We ran AMSET without the carriers' screening of phonons (r²SCAN's bands fitted to HSE06's, with spin-orbit coupling) on Mg2HgS3 in Cmc21 (temperature: 600, bands: hse06, carriers: electrons, doping: 19) and found that its mobility of electrons at 600 K by AMSET is 28 cm²/(V s), its mobility of electrons at 600 K by AMSET along the second-best axis is 29 cm²/(V s), its share of polar phonons in the pure crystal's scattering of electrons at 600 K is 96 %, its rate at which polar phonons scatter electrons in the pure crystal at 600 K is 203.3 per ps, its mobility with 10¹⁹ electrons per cm³ at 600 K by AMSET is 24 cm²/(V s) and its conductivity with 10¹⁹ electrons per cm³ at 600 K by AMSET is 39 S/cm.

We ran DFT-r2SCAN on the (1̄11) facet of Hf₃ZrO in P1̄ and found that its surface energy is 2.07 J/m².

When the (203) facet of Y₃HgS in Pnma is calculated with DFT-r2SCAN, the surface energy is 1.12 J/m².

When LaS2 in Pnma is calculated with DFT-r2SCAN, the formation energy is -2.15 eV per atom. Experiment gives LaS2 (phase not stated) a formation enthalpy of -145 kcal/mol (298 K).

We ran r²SCAN+rVV10 on the (110) facet of Ba₂ZnMoO₆ in Fm3̄m and found that its surface energy is 1.12 J/m².

We ran r²SCAN+rVV10 on Sc₇Ni₂Te₂ in Imm2 and found that its density is 4.87 g/cm³, its energy above competing phases is 7 meV/atom, its cohesive energy is 4.73 eV/atom and its states at Fermi level is 0.74 per eV per atom.

We ran AMSET without the carriers' screening of phonons (r²SCAN's bands fitted to HSE06's, with spin-orbit coupling) on scheelite-type strontium tungsten oxide and found that its share of polar phonons in the pure crystal's scattering of electrons at 900 K is 99 %, its ratio of the best axis's peak power factor with electrons at 900 K by AMSET to the worst axis's at that doping is 3.0, its peak power factor with electrons at 900 K by AMSET along the best axis is 1.7 μW/(cm K²), its conductivity with 10¹⁹ electrons per cm³ at 900 K by AMSET is 0.00 S/cm and its mobility with 10¹⁹ electrons per cm³ at 900 K by AMSET is 0.0 cm²/(V s).

When YAlTeO6 in P312 (temperature: 300) is calculated with Boltzmann equation in r²SCAN, the mean lattice thermal conductivity in r2SCAN at 300 K is 13.01 W/(m K), the lattice thermal conductivity in its worst direction at 300 K by the Boltzmann equation in r2SCAN is 10.94 W/(m K), the ratio of the best direction's lattice thermal conductivity to the worst's at 300 K by the Boltzmann equation in r2SCAN is 1.28, the mean width of the phonons, as a share of their frequency, at 300 K by the Boltzmann equation in r2SCAN is 0.89 % and the share of the lattice thermal conductivity that is tunnelling between modes at 300 K by the Boltzmann equation in r2SCAN is 1.30 %.

We ran Boltzmann equation in the hybrid HSE06 on Ba₄Cu₂O₇ in P2₁/c (temperature: 300) and found that its mean lattice thermal conductivity at 300 K by the Boltzmann equation in HSE06 is 3.31 W/(m K), its lattice thermal conductivity in its worst direction at 300 K by the Boltzmann equation in HSE06 is 3.19 W/(m K), its ratio of the best direction's lattice thermal conductivity to the worst's at 300 K by the Boltzmann equation in HSE06 is 1.06, its mean width of the phonons, as a share of their frequency, at 300 K by the Boltzmann equation in HSE06 is 2.78 % and its share of the lattice thermal conductivity that is tunnelling between modes at 300 K by the Boltzmann equation in HSE06 is 8.89 %.

We ran DFT-r2SCAN on La2ThB2N4 in Immm and found that its bulk modulus is 159 GPa.

We ran r²SCAN+rVV10 on AgMg₂AlSe₄ in I4̄2m and found that its shear modulus is 17 GPa and its Young's modulus is 47 GPa.

When monoclinic iron(III) arsenate in P2₁/c is calculated with DFT-r2SCAN, the bulk modulus is 82 GPa.